Computed values

Molybdenum on the zirconium site (next to 12 Mn and 4 Zr) in Zr3Mn8Al in P3m1, trigonal (1/9 substitution) was studied in r2SCAN meta-GGA (remark: doubtful), where its DOS near EF (about ±0.4 eV) equals 0.913 states/eV per atom, its spin polarization P close to the Fermi level equals -1.61 %, its total spin moment per cell equals 2.635 Bohr magnetons and its largest local magnetic moment (spin contribution) equals 2.419 Bohr magnetons.